Calculations on Mg₂CdTe₃ (magnesium cadmium telluride) (Cc, No. 9) (temperature: 300, mass of: Cd, mass: 24.3) with Boltzmann equation in the hybrid HSE06, with Cd's mass set to 24.3 yield a 4ph share of the total scattering rate of heat-carrying phonons at room temperature (HSE06 phonon BTE, mass substitution on one element) of 18.4 %, a median mean free path for heat conduction at room temperature from the phonon Boltzmann equation with HSE06 and a modified mass for one element of 326.6 nm, an a-axis phonon thermal conductivity κph at room temperature from HSE06 Boltzmann transport with one element's mass artificially changed of 12.38 W m-1 K-1, a HSE06 phonon thermal conductivity in the b direction at room temperature from Boltzmann transport theory with one element's mass artificially altered of 11.88 W m-1 K-1 and a lattice thermal conductivity along the c axis at room temperature (BTE, HSE06) with the atomic mass of one element altered of 12.51 W m-1 K-1.
Calculations on MgCd₂Te₃ (magnesium cadmium telluride) (Cc, No. 9) (temperature: 300, grain: 20, mass of: Mg, mass: 112.4) with Boltzmann equation in the hybrid HSE06, with Mg's mass set to 112.4 yield a 4ph share of the total scattering rate of heat-carrying phonons at room temperature (HSE06 phonon BTE, mass substitution on one element) of 22.6 %, a median mean free path for heat conduction at room temperature from the phonon Boltzmann equation with HSE06 and a modified mass for one element of 184.9 nm, an a-axis phonon thermal conductivity κph at room temperature from HSE06 Boltzmann transport with one element's mass artificially changed of 5.80 W m-1 K-1, a HSE06 phonon thermal conductivity in the b direction at room temperature from Boltzmann transport theory with one element's mass artificially altered of 5.65 W m-1 K-1, a lattice thermal conductivity along the c axis at room temperature (BTE, HSE06) with the atomic mass of one element altered of 6.09 W m-1 K-1 and an average lattice thermal conductivity at room temperature for a grain size of 20 nm (BTE, HSE06, atomic mass of one element changed) of 1.40 W m-1 K-1.